We ran ωB97M-V//ωB97X-D3(BJ) on the gas-phase dissociation MoClI⁻ → MoI + Cl⁻ (remark: not checked against measurements) and found that its ΔE_diss(0 K) is 2.89 eV.
When the gas-phase fragmentation of the loose ion–neutral complex NH₂F⁻ to H⁻ + NHF is calculated with ωB97M-V//ωB97X-D3(BJ) (remark: not checked against measurements), the ΔE_diss(0 K) is 4.25 eV.
We ran ωB97M-V//ωB97X-D3(BJ) on the gas-phase dissociation SiFBr2I⁻ → SiFBr2 + I⁻ (remark: not checked against measurements) and found that its ΔE_diss(0 K) is 1.48 eV.
When the gas-phase dissociation IrCp(CO)⁻ → Ir(CO)⁻ + Cp is calculated with ωB97M-V//ωB97X-D3(BJ) (remark: not checked against measurements), the ΔE_diss(0 K) is 3.81 eV.
When the gas-phase dissociation Ge(NHMe)(NEtMe)⁺ → Ge(NEtMe) + NHMe⁺ (rearranged) is calculated with ωB97M-V//ωB97X-D3(BJ) (remark: not checked against measurements), the ΔE_diss(0 K) is 1.77 eV.
When the gas-phase dissociation ZrCl3(OPh)⁻ → ZrCl3⁻ + OPh is calculated with ωB97M-V//ωB97X-D3(BJ) (remark: not checked against measurements; a ground state's spin is unsure), the ΔE_diss(0 K) is 4.13 eV.
When the gas-phase dissociation SeMe(SMe)⁻ → SeMe⁻ + SMe is calculated with ωB97M-V//ωB97X-D3(BJ) (remark: not checked against measurements), the ΔE_diss(0 K) is 1.04 eV.
We ran ωB97M-V//ωB97X-D3(BJ) on the gas-phase dissociation BMe2(OAc)⁺ → BMe(OAc) + CH3⁺ (remark: not checked against measurements) and found that its ΔE_diss(0 K) is 3.84 eV.
We ran ωB97M-V//ωB97X-D3(BJ) on cleavage of free Mo(OH)₄⁺ into Mo(OH)₃ and OH with the charge remaining on Mo(OH)₃ (remark: not checked against measurements; a ground state's spin is unsure) and found that its ΔE_diss(0 K) is 3.97 eV.
We ran ωB97M-V//ωB97X-D3(BJ) on the gas-phase fragmentation reaction [Si(NCO)₄]⁺ → [NCO]⁺ + Si(NCO)₃ (remark: not checked against measurements) and found that its ΔE_diss(0 K) is 6.17 eV.
We ran ωB97M-V//ωB97X-D3(BJ) on the gas-phase dissociation SiMeF3⁻ → SiMeF2 + F⁻ (remark: not checked against measurements; the ion is at best metastable) and found that its ΔE_diss(0 K) is 2.79 eV.
When the O⁻ + InCl dissociation channel of isolated InOCl⁻ is calculated with ωB97M-V//ωB97X-D3(BJ) (remark: not checked against measurements), the ΔE_diss(0 K) is 2.72 eV.